## isolated Ti atom on substrate-free 1H-WSe2 single layer with a through-thickness Se divacancy, one Se atom missing from each face at the same lateral site, adsorbed state, 79-atom supercell of the sheet
r2SCAN+rVV10 results
E_HOMO vs. vacuum level on the side with the atom: -4.89 eV
lowest unoccupied eigenvalue aligned to the electrostatic vacuum potential on the atom's side: -3.77 eV

## one Cr atom on free-standing pristine monolayer 1T-ZrS2, where it lands, in a periodic sheet of 48 atoms
r2SCAN+rVV10 results
E_HOMO vs. vacuum level on the side with the atom: -5.10 eV
lowest unoccupied eigenvalue aligned to the electrostatic vacuum potential on the atom's side: -4.98 eV

## single W adatom on free-standing pristine monolayer h-BN under 4% biaxial tensile strain, adsorbed state, 72-atom supercell of the sheet
r2SCAN+rVV10 results
E_HOMO vs. vacuum level on the side with the atom: -3.86 eV
lowest unoccupied eigenvalue aligned to the electrostatic vacuum potential on the atom's side: -2.07 eV

## Au adatom on freestanding 1H-MoS2 (monolayer) with a triple S-column vacancy around one ring, adsorbed state, 75-atom supercell of the sheet
r2SCAN+rVV10 results
E_HOMO vs. vacuum level on the side with the atom: -5.59 eV
lowest unoccupied eigenvalue aligned to the electrostatic vacuum potential on the atom's side: -5.25 eV

## isolated Pd atom on substrate-free 1H-MoTe2 single layer with a through-thickness Te divacancy, one Te atom missing from each face at the same lateral site, adsorbed state, 61-atom supercell of the sheet
r2SCAN+rVV10 results
E_HOMO vs. vacuum level on the side with the atom: -5.00 eV
lowest unoccupied eigenvalue aligned to the electrostatic vacuum potential on the atom's side: -3.92 eV

## single Bi atom on free-standing monolayer 1H-MoS2 with a V_MoS6 vacancy complex (one Mo and its six S neighbours missing), adsorbed state, 74-atom supercell of the sheet
HSE06+rVV10 on r2SCAN+rVV10 geometries results
E_HOMO vs. vacuum level on the side with the atom: -5.86 eV
lowest unoccupied eigenvalue aligned to the electrostatic vacuum potential on the atom's side: -5.38 eV

## one Ni atom on free-standing monolayer GaSe with one Se vacancy in the upper face, where it lands from above, in a periodic sheet of 63 atoms
r2SCAN+rVV10 results
E_HOMO vs. vacuum level on the side with the atom: -5.92 eV
lowest unoccupied eigenvalue aligned to the electrostatic vacuum potential on the atom's side: -3.88 eV

## isolated Mn atom on substrate-free 1H-MoSe2 single layer with a through-thickness Se divacancy, one Se atom missing from each face at the same lateral site, adsorbed state, 79-atom supercell of the sheet
r2SCAN+rVV10 results
E_HOMO vs. vacuum level on the side with the atom: -5.20 eV
lowest unoccupied eigenvalue aligned to the electrostatic vacuum potential on the atom's side: -4.14 eV